{"compound": "Mo₄Cr₄CN₇", "space_group": "P3m1", "system": "biaxial ε_∥ = -2%, (0001) plane", "method": "DFT (PBE)", "remark": "doubtful", "density of states N(E) averaged over approximately E_F ± 0.4 eV [states/eV per atom]": 0.536, "energy relative to the unstrained structure [meV per atom]": 16.25, "half-trace of the in-plane stress tensor (compression negative) [GPa]": -14.75}
{"compound": "MnFeP₂", "space_group": "Pmn2₁", "method": "DFT (PBE)", "density of states N(E) averaged over approximately E_F ± 0.4 eV [states/eV per atom]": 0.669, "spin polarization P close to the Fermi level [%]": -33.59, "largest local spin magnetic moment μ_spin [Bohr magnetons]": 0.758}
{"compound": "WVS₄", "space_group": "P3̄m1", "method": "PBE+D3(BJ)", "density of states N(E) averaged over approximately E_F ± 0.4 eV [states/eV per atom]": 0.275, "spin polarization P close to the Fermi level [%]": -18.04, "largest local spin magnetic moment μ_spin [Bohr magnetons]": 0.627}
{"compound": "CrPdOSe", "space_group": "Cm", "system": "shear strain of +3.38% between the [010] and [100] directions", "method": "LAK", "density of states N(E) averaged over approximately E_F ± 0.4 eV [states/eV per atom]": 0.443, "largest local spin magnetic moment μ_spin [Bohr magnetons]": 2.755}
{"compound": "ReMo₃S₅Te₃", "space_group": "P3m1", "method": "rev-vdW-DF2", "density of states N(E) averaged over approximately E_F ± 0.4 eV [states/eV per atom]": 0.263}
{"compound": "Mn₅S₈", "space_group": "C2/m", "method": "DFT-LDA", "density of states N(E) averaged over approximately E_F ± 0.4 eV [states/eV per atom]": 0.770, "spin polarization P close to the Fermi level [%]": -1.41, "largest local spin magnetic moment μ_spin [Bohr magnetons]": 1.775}
{"compound": "PtNi₇Ge₇Si", "space_group": "Cm", "method": "r2SCAN meta-GGA", "density of states N(E) averaged over approximately E_F ± 0.4 eV [states/eV per atom]": 0.295}
{"compound": "Mg₃PdCo₈", "space_group": "P4̄m2", "method": "DFT (PBEsol)", "density of states N(E) averaged over approximately E_F ± 0.4 eV [states/eV per atom]": 1.206, "spin polarization P close to the Fermi level [%]": -59.94, "largest local spin magnetic moment μ_spin [Bohr magnetons]": 1.545}
{"compound": "Sn₆C₅", "space_group": "C2/m", "system": "shear strain of +4.5% between the [010] and [001] directions", "method": "PBE+D3", "density of states N(E) averaged over approximately E_F ± 0.4 eV [states/eV per atom]": 0.306, "energy relative to the unstrained structure [meV per atom]": 5.903, "shearing stress (τ) [GPa]": 2.675}
{"compound": "LiNbS₂", "space_group": "P6̄m2", "system": "biaxial ε_∥ = -0.5%, (0001) plane", "method": "DFT (PBE)", "density of states N(E) averaged over approximately E_F ± 0.4 eV [states/eV per atom]": 0.328, "energy relative to the unstrained structure [meV per atom]": 0.460, "half-trace of the in-plane stress tensor (compression negative) [GPa]": -0.897}
{"compound": "ordered ZrS₁.₅Se₀.₅", "space_group": "P6̄m2", "method": "GFN1-xTB (tight binding)", "remark": "doubtful: it relaxed to a cell whose proportions differ from the given one's by over 8%", "density of states N(E) averaged over approximately E_F ± 0.4 eV [states/eV per atom]": 0.576}
{"compound": "Ti₄NiP", "space_group": "P4/mcc", "system": "biaxial ε_∥ = -0.75%, (100) plane", "method": "revPBE", "density of states N(E) averaged over approximately E_F ± 0.4 eV [states/eV per atom]": 1.012}
{"compound": "W₃NbS₈", "space_group": "P6̄m2", "system": "biaxial ε_∥ = +1.5%, (0001) plane", "method": "LDA+SOC", "remark": "doubtful", "density of states N(E) averaged over approximately E_F ± 0.4 eV [states/eV per atom]": 0.190}
{"compound": "Nb₃W₃Co₆Ag", "space_group": "Cm", "method": "r2SCAN+SOC", "density of states N(E) averaged over approximately E_F ± 0.4 eV [states/eV per atom]": 1.018}
{"compound": "MgRuO₃", "space_group": "C2/c", "method": "DFT (PBEsol)", "density of states N(E) averaged over approximately E_F ± 0.4 eV [states/eV per atom]": 0.465, "spin polarization P close to the Fermi level [%]": -46.71, "largest local spin magnetic moment μ_spin [Bohr magnetons]": 1.220}
{"compound": "Au2PdInSn4", "space_group": "Pmn21", "system": "at 0.5 GPa", "method": "DFT (PBEsol)", "density of states N(E) averaged over approximately E_F ± 0.4 eV [states/eV per atom]": 0.391}
{"compound": "RuRhCo₂Al₄", "space_group": "Pmm2", "system": "uniaxial ε_[010] = +1.6%, ε_⊥ = 0", "method": "DFT (PBEsol)", "density of states N(E) averaged over approximately E_F ± 0.4 eV [states/eV per atom]": 0.414, "energy relative to the unstrained structure [meV per atom]": 3.452, "longitudinal stress in uniaxial tension (+) or compression (−) [GPa]": 5.712}
{"compound": "Pb₃C₂Ge", "space_group": "Cmc2₁", "method": "TPSS", "density of states N(E) averaged over approximately E_F ± 0.4 eV [states/eV per atom]": 0.359}
{"compound": "ordered CdS₀.₁₂₅Te₀.₈₇₅", "space_group": "Pmmm", "method": "DFT-LDA", "remark": "doubtful", "density of states N(E) averaged over approximately E_F ± 0.4 eV [states/eV per atom]": 0.308}
{"compound": "PtCo", "space_group": "R3̄m", "system": "same cell size and shape as RuCo", "experiment": "unstrained PtCo (CuAuI type, P4/mmm): ordered moment = 1.6 μB (for Co, atomically ordered)", "method": "DFT (PBEsol)", "density of states N(E) averaged over approximately E_F ± 0.4 eV [states/eV per atom]": 1.421, "largest local spin magnetic moment μ_spin [Bohr magnetons]": 1.704}
{"compound": "ordered Hf₀.₂₅Zr₀.₇₅S₂", "space_group": "R3̄m", "system": "at 7.5 GPa", "method": "r2SCAN meta-GGA", "density of states N(E) averaged over approximately E_F ± 0.4 eV [states/eV per atom]": 0.144}
{"compound": "PbSi₂", "space_group": "P3m1", "method": "DFT-LDA", "density of states N(E) averaged over approximately E_F ± 0.4 eV [states/eV per atom]": 0.137}
{"compound": "V4InC3", "space_group": "P63/mmc", "method": "TPSS", "density of states N(E) averaged over approximately E_F ± 0.4 eV [states/eV per atom]": 0.462}
{"compound": "Ge₁₁C", "space_group": "Cm", "method": "GFN1-xTB (tight binding)", "density of states N(E) averaged over approximately E_F ± 0.4 eV [states/eV per atom]": 0.129}
{"compound": "Ge₄Si₅C₅", "space_group": "Cm", "system": "-1.2% uniaxial strain parallel to [100]", "method": "GFN1-xTB (tight binding)", "density of states N(E) averaged over approximately E_F ± 0.4 eV [states/eV per atom]": 0.136, "energy relative to the unstrained structure [meV per atom]": 5.728, "longitudinal stress in uniaxial tension (+) or compression (−) [GPa]": -0.512}
{"compound": "Al₃B₅P₈", "space_group": "P3m1", "method": "optB88-vdW", "density of states N(E) averaged over approximately E_F ± 0.4 eV [states/eV per atom]": 0.208}
{"compound": "Si₈C₇Ge", "space_group": "Pm", "method": "r2SCAN meta-GGA", "density of states N(E) averaged over approximately E_F ± 0.4 eV [states/eV per atom]": 0.076}
{"compound": "Ti₆CN₅", "space_group": "P2/m", "system": "shear strain of +3.38% between the [010] and [100] directions", "method": "DFT (PBE)", "density of states N(E) averaged over approximately E_F ± 0.4 eV [states/eV per atom]": 0.381}
{"compound": "YSc₅N₆", "space_group": "P3̄m1", "system": "biaxial ε_∥ = -1.2%, (0001) plane", "method": "DFT (PBEsol)", "density of states N(E) averaged over approximately E_F ± 0.4 eV [states/eV per atom]": 0.044, "energy relative to the unstrained structure [meV per atom]": 5.197, "half-trace of the in-plane stress tensor (compression negative) [GPa]": -5.810}
{"compound": "Mn₃Ni₆InGa₂", "space_group": "P3̄m1", "system": "+2.4% (0001) biaxial strain, out-of-plane dimension fixed", "method": "DFT (PBEsol)", "density of states N(E) averaged over approximately E_F ± 0.4 eV [states/eV per atom]": 0.701, "spin polarization P close to the Fermi level [%]": -28.04, "largest local spin magnetic moment μ_spin [Bohr magnetons]": 3.525}
{"compound": "LiV₂O₄ spinel", "system": "+1.5% (001) biaxial strain, out-of-plane dimension fixed", "method": "DFT (PBEsol)", "density of states N(E) averaged over approximately E_F ± 0.4 eV [states/eV per atom]": 0.663, "spin polarization P close to the Fermi level [%]": 74.70, "largest local spin magnetic moment μ_spin [Bohr magnetons]": 1.042, "energy relative to the unstrained structure [meV per atom]": 4.006, "half-trace of the in-plane stress tensor (compression negative) [GPa]": 4.257}
{"compound": "NbTi₃O₈", "space_group": "C2/m", "system": "+2.4% (100) biaxial strain, out-of-plane dimension fixed", "method": "BLYP", "remark": "doubtful: the average over energy may be far from the value at the Fermi level itself, and can even change the other way", "density of states N(E) averaged over approximately E_F ± 0.4 eV [states/eV per atom]": 0.381}